{"compound": "Ti₆PtGe₂", "space_group": "P6̄2m, no. 189", "system": "(101̄0) facet, 12.4 Å film", "method": "r²SCAN+SOC", "work function [eV]": 4.08}
{"compound": "AcGaF₆", "space_group": "R3̄m, no. 166", "method": "DFT-HSE06", "calculated widest gap near the Fermi level [eV]": 8.557, "calculated gap between filled and empty levels [eV]": 8.557}
{"compound": "MgCu₅", "space_group": "R32, no. 155", "system": "(101̄0) facet, 5.2 Å film", "method": "DFT-PBEsol", "surface energy [J/m²]": 1.61}
{"compound": "Cu8In6Sn6BiSb3", "space_group": "Pm", "method": "DFT-r2SCAN", "mean distance from Sb to its 4 nearest neighbours [Å]": 2.759, "mean distance from Bi to its 4 nearest neighbours [Å]": 2.846}
{"compound": "MnCoAlB₂", "space_group": "Amm2, no. 38", "system": "(010) facet, 10.1 Å film", "method": "N12", "work function [eV]": 4.55}
{"compound": "TaFe₄In", "space_group": "F4̄3m, no. 216", "system": "In_Ta×, 24-atom cell", "method": "DFT-HSE06", "density of states within about 0.4 eV of the Fermi level [states/eV per atom]": 0.497, "spin polarisation near the Fermi level [%]": -38.74, "net spin moment of the cell [μB]": 39.94, "largest spin moment on one atom [μB]": 2.939}
{"compound": "MgGeSn₂O₆", "space_group": "R3, no. 146", "system": "Ga_Sn (site 2 of 2), 1 in 8", "method": "GW (G₀W₀@HSE06)", "calculated gap between filled and empty levels [eV]": 2.088}
{"compound": "SrCuNiF₆", "space_group": "C2, no. 5", "system": "(100) facet, 10.8 Å film", "method": "DFT-HSE06", "mean distance to the nearest neighbour [Å]": 1.974, "distance between the film's outermost nuclei [Å]": 9.807, "shortest distance between two atoms [Å]": 1.856}